First-principles data

Within r2SCAN, Zr6Ta3Mo2C9 [R-3m] (no spin) is found to have a ΔHf of -0.78 eV per atom.
MnFeCrTcO6 [R3] was studied in r²SCAN+U, where its ΔHf equals -1.94 eV per atom.
Within r²SCAN+rVV10, RbBe3O2N [Amm2] is found to have a ΔHf of -1.95 eV per atom.
Mg2SnSe4 (magnesium tin selenide) [I-4] was studied in r²SCAN+rVV10, where its ΔHf equals -0.97 eV per atom.